| compound | symmetry | theory | remark | energy of formation [eV/atom] |
|---|---|---|---|---|
| Y₈Cu₃Au₃Zn₂ | I4/mmm | HSE06 hybrid DFT | doubtful: it includes the strain energy of another functional's geometry | -0.54 |
| Ba₃AsPO₂Se₆ | P3m1 | revTPSS | doubtful: it includes the strain energy of another functional's geometry | -1.45 |
| AuZnGe | F4̄3m | SevenNet-l3i5 (machine-learned potential) | - | -0.06 |
| Al₂Ga₃N₃As₂ | C2 | HSE06 hybrid DFT | - | -0.53 |
| Ru₃GaAl₂ | Cmmm | DFT-LDA | doubtful: it includes the strain energy of another functional's geometry | -0.54 |
| AlB₂AsPSb | Cm | revTPSS | doubtful: it includes the strain energy of another functional's geometry | 0.09 |
| LaY₃Si₄ | Amm2 | DFT (PBEsol) | - | -0.84 |
| Mg₂Zn₃Se₄Te | R3m | WC | doubtful: it includes the strain energy of another functional's geometry | -0.74 |
| Y₃PdZn₂ | P4/mmm | r2SCAN meta-GGA | - | -0.58 |
| Ca6VSO7 | F-43m | r2SCAN meta-GGA | doubtful: it includes the strain energy of another functional's geometry | -2.86 |
| Hf₂PtS₂Te₄ | Cm | rev-vdW-DF2 | - | -0.82 |
| Zn₄Ge₄Te₃Se | P3m1 | HSE06 hybrid DFT | doubtful: it includes the strain energy of another functional's geometry | 0.09 |